| Compound | Case | Theory | Remark | Result |
|---|---|---|---|---|
| clean Si(100)-p(2×2) buckled-dimer surface after addition of 10.2 H atoms per nm² | recoil ejection of H from the surface, outermost H atom with 1 H-Si bond to the surface, recoil along the outward surface normal, 1.18 nm² cell, 0 K | r2SCAN+rVV10 on r2SCAN geometries | the same calculation in r2SCAN missed its lab check on differences between elements' cohesive energies | ΔE for removal of neutral H to infinity (all atoms frozen) 3.51 eV |
| Y- and F-doped o-HfO2 (Pca2₁), Y on 3.12% of cation sites and F on 1.56% of anion sites | zero external stress, one Hf31YO63F SQS supercell, one domain, index 1 for the long axis and 3 for the polar axis, pointing along P relative to fluorite | r²SCAN | not checked against measurements | piezoelectric charge constant d33 -1.6 pm/V; piezoelectric charge constant d31 -3.6 pm/V; piezoelectric charge constant d32 -1.7 pm/V; piezoelectric charge constant d15 -3.2 pm/V; piezoelectric charge constant d24 6.5 pm/V; piezoelectric strain coefficient d33,f of a laterally clamped film, along c -3.12 pm/V |
| InF3···Si2Cl6 precursor complex on the gas-phase silylation pathway to In(SiCl3)F2 + SiCl3F | spin multiplicity 1 | r2SCAN-D4//ωB97X-D3(BJ) | not checked against measurements | H_rel (298 K, separated reactants as zero) -55.1 kJ/mol |
| amorphous Si2N2O with 1.7 NH2, 3.4 OH and 3.4 NH per nm² | C atom (bonded to O and 2 C) of intact adsorbed hexafluoroacetylacetone (enol), coverage 0.85 per nm² | r2SCAN ΔSCF on r2SCAN+rVV10 geometries | its lab check passed, but had no case like this; one small patch, and a learned potential made the glass; the surface is metastable, as it has a lower form; at best metastable, as a reacted form is lower | C 1s core-level binding energy (CLBE, from the surface's pre-adsorption vacuum level, aligned to one measured peak) 292.06 eV |